| Compound | Case | Theory | Remark | Result |
|---|---|---|---|---|
| the reaction HCOOH* → COOH* + H* on Mo(321) precovered with 5.4 I per nm² | 1.11 nm² cell | harmonic transition-state theory on RPBE//rev-vdW-DF2 | the layer rearranges into a higher form than its reference, and a lower one may exist; any barrier to entering the layer is left out; no saddle, as the path falls straight to the products | log10 of the reaction probability per collision from the gas (300 °C, if the layer doesn't block it) -11.6 |
| reaction chd* → cyclo[CH2CHCHCHCHCH]* + H* on Ru(0001) precovered with 1.3 dmpd per nm² | 1.59 nm² cell, chd: 1,3-cyclohexadiene, dmpd: 2,4-dimethylpentadienyl | harmonic transition-state theory on optB88-vdW//rev-vdW-DF2 | the same calculation in rev-vdW-DF2 missed its lab check on clean surfaces' barriers; any barrier to entering the layer is left out; may be too fast, as any rise to the separated fragments isn't counted | log10 of the reaction probability per collision from the gas (300 °C, if the layer doesn't block it) 0.0 |
| reaction Rh(EtCp)(cod)* → Rh(cyclo[CH2CH2CHCHCH2CHCHCH])(EtCp)* + H* on Rh(111) precovered with 10.2 H per nm² | 1.57 nm² cell, cod: 1,5-cyclooctadiene | harmonic transition-state theory on RPBE//rev-vdW-DF2 | any barrier to entering the layer is left out; may be too fast, as any rise to the separated fragments isn't counted | log10 of the reaction probability per collision from the gas (300 °C, if the layer doesn't block it) -15.6 |
| reaction Ir(EtCp)(chd)* → Ir(chd)* + (EtCp)* on Ir(111) precovered with 7.4 O per nm² | 1.61 nm² cell, chd: 1,3-cyclohexadiene | harmonic transition-state theory on rev-vdW-DF2 | this method missed its lab check on clean surfaces' barriers; any barrier to entering the layer is left out; only an estimate, as no saddle converged; may be too fast, as any rise to the separated fragments isn't counted | log10 of the reaction probability per collision from the gas (300 °C, if the layer doesn't block it) -2.3 |
| decomposition of surface-bound TaI5 to surface-bound TaI4 and I on Si-terminated TaSi2(10-12) bearing an I precoverage of 6.5 per nm² | in-plane cell area 1.53 nm² | harmonic transition-state theory on r2SCAN+rVV10//rev-vdW-DF2 | the same calculation in rev-vdW-DF2 missed its lab check on clean surfaces' barriers; the surface itself rearranges; the search may have missed a lower arrangement of the layer; the barrier may be too low, as DFT didn't follow the whole path; may be too fast, as any rise to the separated fragments isn't counted | log10 of the reaction probability per collision from the gas (300 °C, if the layer doesn't block it) -10.2 |
| dissociation of MoCl4* into MoCl3* and Cl* on the Si-terminated (112) surface of tetragonal MoSi2 precovered with 8.1 Cl atoms/nm² | in-plane cell area 1.24 nm² | harmonic transition-state theory on RPBE//rev-vdW-DF2 | the layer has a lower arrangement that the search missed; the surface itself rearranges; may include a further rebuilding of the surface; no saddle, and the path may rise further; may be too fast, as any rise to the separated fragments isn't counted | log10 of the reaction probability per collision from the gas (300 °C, if the layer doesn't block it) -45.9 |
| the reaction SiH3CH3* → CH3* + SiH3* on Si-terminated PtSi(011) (axes b < a < c) precovered with 17.7 Pt per nm² | 1.58 nm² cell | harmonic transition-state theory on rev-vdW-DF2 | this method missed its lab check on clean surfaces' barriers; only an estimate, as no saddle converged | log10 of the reaction probability per collision from the gas (300 °C) -5.4 |
| SiH2Cl2* → SiHCl2* + H* on Si-terminated C54-TiSi2(111) with preadsorbed N(CH3)2 at 3.7 nm⁻² | in-plane cell area 1.36 nm² | harmonic transition-state theory on optB88-vdW//rev-vdW-DF2 | the same calculation in rev-vdW-DF2 missed its lab check on clean surfaces' barriers; the layer rearranges into a higher form than its reference, and a lower one may exist; any barrier to entering the layer is left out | log10 of the reaction probability per collision from the gas (300 °C, if the layer doesn't block it) -4.0 |